DFT results

Q: What does r²SCAN give for AlGaAsP (I2$_{1}$2$_{1}$2$_{1}$)?
A: The energy of mixing from GaAlP2 and GaAlAs2 in the P-4m2 structure is 3.463 meV/atom.